Simulation summary

We ran r²SCAN on Rb₂AsS₃ (C2/m) and found that its net magnetization is 0.0 μB per atom.